First-principles data

r²SCAN+U predicts that RbSrUBr6 in P-31c has an energy offset ΔE to the next same-spin valence band of 0.00 eV and an absolute energy difference between the majority- and minority-spin VBMs of 2.54 eV. r²SCAN gives In₃Sc₂Y₃ in Immm a minimum scandium–indium bond distance d_min of 3.00 Å and a minimum yttrium–indium bond distance d_min of 3.21 Å. r²SCAN+rVV10 predicts that C₁₆H₁₅IN₂ in P1̄ has a carbon 2p occupation number per atom of 2.7, a centroid of the occupied C 2p PDOS (E_VBM = 0) of -5.24 eV, a hydrogen 1s occupation number per atom of 0.6, a centroid of the occupied H 1s PDOS (E_VBM = 0) of -6.29 eV, a nitrogen 2p occupation number per atom of 3.0 and a centroid of the occupied N 2p PDOS (E_VBM = 0) of -6.32 eV. r²SCAN+rVV10 gives PbTe₃ in I4/mmm an ε″ (interband, 0.5 eV) of 26, an ε″ (interband, 0.75 eV) of 33, an ε″ (interband, 1 eV) of 12, an ε″ (interband, 1.25 eV) of 9.0, an ε″ (interband, 1.5 eV) of 8.4 and an ε″ (interband, 2 eV) of 29. r²SCAN+rVV10 gives C32H32N2O3 in C2 a minimum hydrogen–oxygen bond distance d_min of 0.97 Å, a minimum hydrogen–nitrogen bond distance d_min of 1.01 Å, a minimum carbon–hydrogen bond distance d_min of 1.08 Å, a minimum carbon–oxygen bond distance d_min of 1.35 Å, a closest C–C contact distance of 1.37 Å and a minimum carbon–nitrogen bond distance d_min of 1.37 Å. r²SCAN + spin-orbit coupling gives CaLaAuTe3 in Cmcm a valence-band spin-splitting energy of 0.00 meV, a linear spin-splitting coefficient for holes of 0.00 eV Å, a spin-orbit-induced spin splitting in the conduction band of 0.00 meV and a CB spin-splitting coefficient α of 0.00 eV Å. r²SCAN+rVV10 predicts that FeOTe in Pmma has a bulk elastic modulus of 101 GPa. r²SCAN gives AlNi₄Y₂Ge₃ in P4̄m2 an ε″ (interband, 3 eV) of 9.7 and an ε″ (interband, 5 eV) of 8.2. r²SCAN+U shifted to the HSE06 gap predicts that Na2Ni(SeO4)2 in P-1 has a refractive index n for 589 nm light polarised at 31° to the c axis of 1.65, an index of refraction at 47° to the a-axis for a wavelength of 589 nm of 1.71 and a principal refractive index at 589 nm (40° from b) of 1.76. HSE predicts that TaGa₂SbO₈ in Cmmm has a computed smallest direct gap of 3.56 eV, a computed electronic band gap E_g with SOC included of 3.51 eV and a computed direct band gap with SOC of 3.57 eV. r²SCAN gives Ca2PdCu4Ga3 in P-4m2 an average Bader charge of Ca of 1.41 e, an average Bader charge of Pd of -0.68 e, an average Bader charge of Cu of -0.41 e and an average Bader charge of Ga of -0.16 e. HSE gives CoNiO₃ in P1̄ a computed E_g of 2.02 eV. r²SCAN gives the Mössbauer signal from 119Sn nuclei in Sn₃Au₂Y₂ in Cmcm a site-averaged isomer shift δ_IS (CaSnO₃ or SnO₂ reference) of 2.12 mm/s. r²SCAN predicts that Ni7AlSb2As2 in I4/mmm has a 450 nm reflectance of 59 %, a 550 nm reflectance of 63 %, a 633 nm reflectance of 65 % and a 650 nm reflectance of 66 %. r²SCAN+U predicts that chromium(III) tetraphosphate (Cr₂P₄O₁₃) in P2₁/c has a bulk elastic modulus of 70 GPa. r²SCAN+rVV10 predicts that SnCsI₄ in Cmcm has a Fermi-level DOS projected onto Sn 5s orbitals (per eV per Sn atom) of 0.39, a Fermi-level DOS projected onto Sn 5p orbitals (per eV per Sn atom) of 0.082 and a Fermi-level DOS projected onto I 5p orbitals (per eV per I atom) of 0.24.